DFT results

| Compound | Symmetry | System | Method | Remark | Result | measured |
|---|---|---|---|---|---|---|
| Pb6SSe3Te2 | C2/m | Cl atom occupying a Se lattice site (site 2 of 2), 16.7% Cl | hybrid DFT (HSE06) | - | calculated widest gap near the Fermi level 0.872 eV; calculated gap between filled and empty levels 0.000 eV | - |
| chalcopyrite silver gallium sulfide | I-42d | Nb atom occupying an Ag lattice site, 1 in 8 | mBEEF | - | calculated widest gap near the Fermi level 1.303 eV; calculated gap between filled and empty levels 0.000 eV | undoped AgGaS2 (I-42d): band gap 2.56 eV |
| KBa4Bi3O | Fmmm | Eu substituting for Ba, 1 in 16 | hybrid DFT (HSE06) | doubtful | calculated widest gap near the Fermi level 1.304 eV | - |
| PbPdF4 | I4/mcm | neutral Pd self-interstitial, 24-atom cell | DFT (LDA) | doubtful | calculated widest gap near the Fermi level 0.843 eV | - |